- OH-terminated α-cristobalite SiO₂(101) with 4.9 OH nm⁻² as single silanols, reaction O-Si(SiCl3)Cl2* + H2O → O-SiCl2(OH)* + SiHCl3 (co-reactant's ligand exchange; following O-H* + Si2Cl6 → O-Si(SiCl3)Cl2* + HCl; the grafted Si is bonded to one O of the surface; SiCl3 = trichlorosilyl), 1.63 nm² cell: HSE06-D3(BJ)//r²SCAN+rVV10 with a CCSD(T) cluster correction (remark: r2SCAN+rVV10 missed its lab check on barriers; a higher saddle may lie on the way; other bonds change too) ΔE‡ relative to the adsorbed reactants 2.02 eV, transition-state energy relative to the separated reactants 1.35 eV, back-reaction barrier from the surface-bound products 2.82 eV